DFT results

molybdenum(IV) telluride (MoTe2), 2D sheet, -0.75% in-plane uniaxial strain perpendicular to the shortest lattice vector
functional: DFT-PBEsol
remark: doubtful
density of states within about 0.2 eV of the Fermi level: 0.205 states/eV per atom